Computed values

TaFeGe (tantalum iron germanide) (space group P6<sub>3</sub>mc) by r2SCAN → cell parameter a 4.126 Å, cell length c 5.982 Å
La4YIn5 (space group P4/mmm) by r2SCAN → cell parameter a 3.864 Å, cell length c 20.11 Å, mass density 6.740 g/cm3, average nearest-neighbor distance 3.370 Å, shortest interatomic distance 3.249 Å
ScMoNi<sub>6</sub> intermetallic (space group Pmm2), substitutional Mn on the Mo site, on 1 of 4 sublattice sites by r2SCAN → cell parameter a 4.114 Å, b 5.120 Å, cell length c 4.535 Å, average distance from the dopant site to its 12 nearest neighbors 2.563 Å, volume change per atom -0.197 %
T′-La2CuO4 (space group I4/mmm), Ta substituting for La, 1 in 10 by r2SCAN → cell parameter a 3.993 Å, cell length c 12.38 Å, average distance from the dopant site to its 4 nearest neighbors 1.987 Å, volume change per atom -1.944 %